sphalerite TeZn, Sn-on-Zn substitution (SnZn) by r2SCAN+rVV10 -> distance between Sn and its nearest neighbor Zn in the -2 charge state 2.61 Å, Sn off-site displacement, q = -2 1.15 Å